Computed values

At the PBEsol level, Rb2N2O3Se2S [Pm] (+1.6% biaxial strain in the (001) plane, other dimensions held) (remark: doubtful) shows a hole mass (harmonic mean over directions) of 3.237 m_e.

At the PBEsol level, LaLuO3 [P3m1, trigonal] shows a hole mass (harmonic mean over directions) of 1.148 m_e, a shear modulus (Hill average) of 32.21 GPa, a Young's modulus (Hill average) of 89.56 GPa, an elastic constant C11 of 224.8 GPa and an elastic constant C12 of 153.2 GPa.

At the LDA level, AlSc2N3 [P-3m1] shows a hole mass (harmonic mean over directions) of 0.434 m_e.

At the RPBE level, YSc2In2N5 [R3m, rhombohedral] shows a hole mass (harmonic mean over directions) of 0.429 m_e.

According to PBE, SnO2 [C2/c, monoclinic] (remark: doubtful) has a hole mass (harmonic mean over directions) of 1.535 m_e.

According to PBE, ordered MoS0.75Se0.75Te0.5 [P3m1, trigonal] (remark: doubtful: the gap is so narrow that the bands may be inverted) has a hole mass (harmonic mean over directions) of 0.934 m_e.

At the PBEsol level, BaPbTi2O6 [Pmm2, orthorhombic] (ε_[001] = +2%, uniaxial) (remark: doubtful) shows a hole mass (harmonic mean over directions) of 0.886 m_e.

At the PBE level, LaY3O6 [P3m1, trigonal] shows a hole mass (harmonic mean over directions) of 1.108 m_e.

According to rev-vdW-DF2, WMo3Te8 [Pmm2] (+0.8% biaxial strain in the (010) plane) has a hole mass (harmonic mean over directions) of 1.410 m_e, an energy relative to the unstrained cell of 1.419 meV/atom and a mean in-plane stress, positive in tension of 1.174 GPa.

At the MS2 level, Li2TiWO6 [R3, rhombohedral] shows a hole mass (harmonic mean over directions) of 1.762 m_e.

According to LDA, ordered W0.75Mo0.25O3 [I4mm, tetragonal] (uniaxial strain ∥ [110]: +2%, transverse dimensions constant) (remark: doubtful: the gap is so narrow that the bands may be inverted) has a hole mass (harmonic mean over directions) of 1.667 m_e.

According to SCAN, In5AlP6 [P3m1, trigonal] has a hole mass (harmonic mean over directions) of 0.189 m_e.

At the PBE level, gamma-CuI [F-43m, cubic] shows a hole mass (harmonic mean over directions) of 0.427 m_e. Experimentally, it has a hole mass of 1.4 m_e (from emission band temperature shift, exciton-electron collision emission).

At the r2SCAN level, BaSr2Cl6 [P-6, hexagonal] (remark: doubtful) shows a hole mass (harmonic mean over directions) of 1.400 m_e.

According to mBJ, AlBP2 [Pm, monoclinic] (ε_[001] = +1%, uniaxial) has a hole mass (harmonic mean over directions) of 0.420 m_e.

According to PBEsol, InGaO3 [R3c, rhombohedral] (ε_[0001] = +1.5%, uniaxial) (remark: doubtful) has a hole mass (harmonic mean over directions) of 1.477 m_e.

According to rSCAN, Al6PAs5 [Pm] (-4.5% biaxial strain in the (001) plane, other dimensions held) has a hole mass (harmonic mean over directions) of 0.300 m_e.

According to r2SCAN, TiSi2O6 [C2, monoclinic] (ε_[010] = +2%, uniaxial) has a hole mass (harmonic mean over directions) of 2.785 m_e, an energy relative to the unstrained cell of 0.551 meV/atom and a uniaxial stress, positive in tension of 1.109 GPa.

At the PBEsol level, ordered In0.5GaAl0.5O3 [R3, rhombohedral] (ε_[11-20] = -3%, uniaxial) (remark: doubtful) shows a hole mass (harmonic mean over directions) of 1.469 m_e.

According to PBEsol, BaZrSi2O7 [Imma] has a hole mass (harmonic mean over directions) of 1.076 m_e.

According to vdW-DF-C09, ordered W0.5Mo0.5O3 [Amm2, orthorhombic] (shear strain of +1.12% between the [010] and [001] directions) (remark: doubtful) has a hole mass (harmonic mean over directions) of 1.579 m_e.

At the revTPSS level, Ba3Ti2ZrO9 [Cmmm] (-0.8% biaxial strain in the (001) plane) (remark: doubtful) shows a hole mass (harmonic mean over directions) of 1.242 m_e.

According to PBE, ordered Sn0.125Ge0.125Si0.75O2 [C2, monoclinic] (biaxial ε∥ = -2%, (010) plane) has a hole mass (harmonic mean over directions) of 3.247 m_e.

At the r2SCAN level, In6AlAs7 [Cm, monoclinic] shows a hole mass (harmonic mean over directions) of 0.069 m_e.